We ran MACE-MPA-0 (machine-learned potential) on Ru3Co2Ni in P3m1 and found that its isotropic shear modulus μ (Hill approximation) is 122.3 GPa, its Hill Young's modulus EH is 312.8 GPa, its C11 is 441.8 GPa, its C12 is 165.7 GPa, its C13 is 123.9 GPa and its C33 is 409.8 GPa.
When KSeO4 in P-1 is calculated with MACE-MPA-0 (machine-learned potential), the isotropic shear modulus μ (Hill approximation) is 8.36 GPa, the Hill Young's modulus EH is 21.46 GPa, the frequency of the highest optical mode at Γ in the computed cell is 838.8 cm-1, the Poisson's ratio (Voigt–Reuss–Hill average) is 0.283, the aggregate compressional wave velocity VP is 3.177 km/s and the isotropic aggregate VS is 1.746 km/s.
When Mg8Ni5PdCu2 in P2/m is calculated with MACE-MPA-0 (machine-learned potential), the isotropic shear modulus μ (Hill approximation) is 32.51 GPa, the Hill Young's modulus EH is 85.85 GPa, the frequency of the highest optical mode at Γ in the computed cell is 284.8 cm-1, the mixing energy relative to Mg4Pd3Cu and Mg4Ni3Cu in the R-3m structure is 3.997 meV atom⁻¹, the Poisson's ratio (Voigt–Reuss–Hill average) is 0.320 and the aggregate compressional wave velocity VP is 4.935 km/s.
When K3ScTa2O9 in P-3m1 is calculated with MACE-MPA-0 (machine-learned potential), the isotropic shear modulus μ (Hill approximation) is 69.20 GPa, the Hill Young's modulus EH is 175.2 GPa, the C11 is 214.4 GPa, the C12 is 77.05 GPa, the C13 is 85.28 GPa and the C33 is 200.5 GPa.
When Sn3Se2S4 in P-1 is calculated with PET-OMat-S+D3(BJ) (machine-learned potential), the isotropic shear modulus μ (Hill approximation) is 20.67 GPa, the Hill Young's modulus EH is 52.36 GPa and the Poisson's ratio (Voigt–Reuss–Hill average) is 0.267.
When La2CoPdC in P4/mmm is calculated with PET-OMat-S (machine-learned potential), the isotropic shear modulus μ (Hill approximation) is 30.89 GPa, the Hill Young's modulus EH is 83.37 GPa, the C11 is 156.8 GPa, the C12 is 55.53 GPa, the C13 is 38.32 GPa and the C33 is 266.5 GPa.
We ran PET-OMat-S (machine-learned potential) on Co5Pd3 in I4/mmm and found that its isotropic shear modulus μ (Hill approximation) is 81.95 GPa, its Hill Young's modulus EH is 210.2 GPa, its C11 is 306.8 GPa, its C12 is 64.96 GPa, its C13 is 121.1 GPa and its C33 is 226.1 GPa.
We ran EAM (force field) on Ti4Co2Al5 in P2/m (remark: doubtful: it relaxed to a cell whose proportions differ from the given one's by over 8%) and found that its isotropic shear modulus μ (Hill approximation) is 27.46 GPa, its Hill Young's modulus EH is 71.98 GPa, its Poisson's ratio (Voigt–Reuss–Hill average) is 0.310, its aggregate compressional wave velocity VP is 4.970 km/s, its isotropic aggregate VS is 2.605 km/s and its Debye temperature ΘD from the average sound velocity is 340.3 K.
We ran PET-OMAD-S (machine-learned potential) on Sc3Ir2Cu in P4/mmm and found that its isotropic shear modulus μ (Hill approximation) is 61.77 GPa, its Hill Young's modulus EH is 159.8 GPa, its C11 is 198.0 GPa, its C12 is 94.96 GPa, its C13 is 97.65 GPa and its C33 is 182.7 GPa.
We ran MACE-MPA-0 (machine-learned potential) on CaLaCuTe3 in P21/m and found that its isotropic shear modulus μ (Hill approximation) is 12.34 GPa, its Hill Young's modulus EH is 32.65 GPa, its Poisson's ratio (Voigt–Reuss–Hill average) is 0.323, its aggregate compressional wave velocity VP is 2.954 km/s, its isotropic aggregate VS is 1.510 km/s and its Debye temperature ΘD from the average sound velocity is 158.7 K.
We ran MACE-MPA-0 (machine-learned potential) on CoPt3Cu5 in Fmm2 and found that its isotropic shear modulus μ (Hill approximation) is 57.43 GPa, its Hill Young's modulus EH is 154.5 GPa, its frequency of the highest optical mode at Γ in the computed cell is 211.0 cm-1, its mixing energy relative to Co4Cu5 and Pt4Cu5 in the I4/mmm structure is -26.34 meV atom⁻¹, its Poisson's ratio (Voigt–Reuss–Hill average) is 0.345 and its aggregate compressional wave velocity VP is 4.263 km/s.
We ran PET-OMAD-S (machine-learned potential) on ordered Cd0.4Zn0.6S0.2Se0.8 in C2 and found that its isotropic shear modulus μ (Hill approximation) is 22.73 GPa, its Hill Young's modulus EH is 60.51 GPa, its Poisson's ratio (Voigt–Reuss–Hill average) is 0.331, its aggregate compressional wave velocity VP is 4.097 km/s, its isotropic aggregate VS is 2.059 km/s and its Debye temperature ΘD from the average sound velocity is 239.0 K.